Calculated properties

Calculations on Na2Sc2VO6 (C2/m) with DFT-HSE06 yield a calculated smallest valence-to-conduction band separation at the same k-point of 3.12 eV.